1. CaS3 (calcium trisulfide) [Pmm2, No. 25]: PBE+D3(BJ) Fermi-surface average of vF 13.37 10⁵ m/s
2. NbAlPb2O6 [P4/mmm, No. 123]: MACE-MPA-0 (machine-learned potential) V/N 12.8 A^3/atom
3. In3PAsSb [Cm, No. 8], +3% uniaxial strain along [100], other dimensions held: PBEsol total energy per atom referenced to zero strain 7.099 meV atom⁻¹, uniaxial stress σ (positive in tension) 2.870 GPa
4. RuW [P4/mmm, No. 123]: LDA density of states within about 0.2 eV of the Fermi energy 1.005 states/eV per atom, Fermi-surface average of vF 5.937 10⁵ m/s
5. SiGa [F-43m]: LDA+SOC density of states within about 0.2 eV of the Fermi energy 0.562 states/eV per atom, Fermi-surface average of vF 7.825 10⁵ m/s
6. Cs2Sn2Cl3Br3 [Pmm2], -1.2% biaxial strain in the (001) plane: r²SCAN longest Br bond length in the first coordination shell 3.089 Å, lattice strain Δd/d0 of the (001) planes 1.051 %
7. GaNaS2 [P-6m2, No. 187]: PBE+D3(BJ) mass density 2.719 g/cm^3, average nearest-neighbour interatomic distance 2.466 Å, a 3.654 Å, unit-cell edge length c 16.56 Å, mean Na-site bond distance (CN = 4) 2.791 Å
8. InScN2 [P4/mmm, No. 123]: r²SCAN mass density 6.432 g/cm^3, average nearest-neighbour interatomic distance 2.290 Å, a 3.238 Å, unit-cell edge length c 4.623 Å, mean In-site bond distance (CN = 6) 2.297 Å